Computed values

CeNiGa2 (Cmcm)
functional: r2SCAN
density: 7.56 g/cm^3
formation energy with respect to competing phases: 33 meV per atom
cohesive energy: 4.19 eV atom⁻¹
D(EF): 0.77 per eV per atom

Cu3As (Pmmn)
functional: the learned potential PET-MAD, at its own relaxed structure and not DFT's
volume V from ML-potential-only geometry optimization: 12.80 Å³ per atom
ML-potential formation energy at its own relaxed geometry: 0.069 eV atom⁻¹
ML-potential energy above competing phases at the potential's own optimised structure: 69 meV per atom

Zr2Te2IBr (Pmn2_1)
functional: r²SCAN+rVV10
energy per unit area required to peel a layer from the bulk: 16.2 meV/Å^2

NaCaP (F-43m), (110) surface
functional: r²SCAN+rVV10
ionization potential (IP): 3.99 eV

Cu9Rb2S6 (Pmm2)
functional: r2SCAN
E_f: -0.45 eV atom⁻¹

CsPt3 (P63/mmc), (0001) surface
functional: PBE
vacuum work function: 1.84 eV

Bi2Pb2Ca3O12 (R-3)
functional: HSE06
theoretical bandgap energy: 2.69 eV

Cd4Pd13Pr6 (Im-3m)
functional: r2SCAN
remark: 4f moments left out
magnetization M: 0.00 μ_B/atom